Rh5Mn4Mg (space group P4/mmm) was studied in r2SCAN, where its normalized volume derivative of the magnetic moment, (V/M)(dM/dV) equals 0.40 and its bulk modulus of elasticity equals 166 GPa.

Within r2SCAN, CoFeCaAs2 (space group I-4m2) is found to have a normalized volume derivative of the magnetic moment, (V/M)(dM/dV) of 1.16 and a bulk modulus of elasticity of 57.6 GPa.

Within r2SCAN, RhMnAs2 (space group P-3m1) is found to have a normalized volume derivative of the magnetic moment, (V/M)(dM/dV) of 0.58 and a bulk modulus of elasticity of 110 GPa.

Cr2ScYB8 (space group Pmc21) was studied in r2SCAN, where its normalized volume derivative of the magnetic moment, (V/M)(dM/dV) equals 2.26 and its bulk modulus of elasticity equals 207 GPa.

VHfB2 (space group Amm2) was studied in r2SCAN, where its normalized volume derivative of the magnetic moment, (V/M)(dM/dV) equals 8.70 and its bulk modulus of elasticity equals 218 GPa.

orthorhombic Al6Mn was studied in r2SCAN, where its normalized volume derivative of the magnetic moment, (V/M)(dM/dV) equals 5.66 and its bulk modulus of elasticity equals 91.0 GPa.

FeZnLa2O6 (space group R-3) was studied in r²SCAN+U, where its normalized volume derivative of the magnetic moment, (V/M)(dM/dV) equals 0.19 and its bulk modulus of elasticity equals 167 GPa.

SnAlLa6 (space group P4/mmm) was studied in r2SCAN, where its normalized volume derivative of the magnetic moment, (V/M)(dM/dV) equals 10.4 and its bulk modulus of elasticity equals 41.7 GPa.

NiMn2VP2 (space group Pmc21) was studied in r2SCAN, where its normalized volume derivative of the magnetic moment, (V/M)(dM/dV) equals 2.14 and its bulk modulus of elasticity equals 116 GPa.

La4NiAu (space group P21/m) was studied in r2SCAN, where its normalized volume derivative of the magnetic moment, (V/M)(dM/dV) equals 5.35 and its bulk modulus of elasticity equals 34.0 GPa.

V5Ti (space group P-1) was studied in r2SCAN, where its normalized volume derivative of the magnetic moment, (V/M)(dM/dV) equals 8.82 and its bulk modulus of elasticity equals 142 GPa.

Within r2SCAN, LiO8 (space group R-3m) is found to have a normalized volume derivative of the magnetic moment, (V/M)(dM/dV) of 0.18 and a bulk modulus of elasticity of 19.0 GPa.

IrY3 (space group Cmcm) was studied in r2SCAN, where its normalized volume derivative of the magnetic moment, (V/M)(dM/dV) equals 0.91 and its bulk modulus of elasticity equals 51.9 GPa.

Within r2SCAN, NiCo8 (space group I4/mmm) is found to have a normalized volume derivative of the magnetic moment, (V/M)(dM/dV) of 0.49 and a bulk modulus of elasticity of 202 GPa.

RuCu2GdSr2O8 (space group P4/mmm) was studied in r2SCAN, where its normalized volume derivative of the magnetic moment, (V/M)(dM/dV) equals 0.09 and its bulk modulus of elasticity equals 143 GPa. In the lab, RuCu2GdSr2O8 (P4/mmm) shows a bulk modulus of 147 GPa (tetragonal Gd-1212, powder, 298 K, Birch-Murnaghan fit to 32 GPa, B0' = 8.5, synchrotron XRD).

Sr2YCu2CrO8 (space group P4/mmm) was studied in r²SCAN+U, where its normalized volume derivative of the magnetic moment, (V/M)(dM/dV) equals 0.65 and its bulk modulus of elasticity equals 140 GPa.

Within r2SCAN, Ga3ZnBa4 (space group Pmm2) is found to have a normalized volume derivative of the magnetic moment, (V/M)(dM/dV) of 3.82 and a bulk modulus of elasticity of 24.9 GPa.

Within r2SCAN, Rh4MnY2Ge3 (space group P-4m2) is found to have a normalized volume derivative of the magnetic moment, (V/M)(dM/dV) of 0.56 and a bulk modulus of elasticity of 146 GPa.

Within r2SCAN, CuFeZrSc (space group F-43m) is found to have a normalized volume derivative of the magnetic moment, (V/M)(dM/dV) of 2.66 and a bulk modulus of elasticity of 102 GPa.

La2ZnRhO6 (space group R-3) was studied in r2SCAN, where its normalized volume derivative of the magnetic moment, (V/M)(dM/dV) equals 0.13 and its bulk modulus of elasticity equals 168 GPa.

AlNi8Zr3 (space group R3m) was studied in r2SCAN, where its normalized volume derivative of the magnetic moment, (V/M)(dM/dV) equals 3.74 and its bulk modulus of elasticity equals 181 GPa.

Ti3Si (space group Cmcm) was studied in r2SCAN, where its normalized volume derivative of the magnetic moment, (V/M)(dM/dV) equals 2.82 and its bulk modulus of elasticity equals 137 GPa.

TiNb3Fe8 (space group R3m) was studied in r2SCAN, where its normalized volume derivative of the magnetic moment, (V/M)(dM/dV) equals 1.27 and its bulk modulus of elasticity equals 167 GPa.

Within r2SCAN, PtNi3Y2Si4 (space group P-4m2) is found to have a normalized volume derivative of the magnetic moment, (V/M)(dM/dV) of 1.72 and a bulk modulus of elasticity of 154 GPa.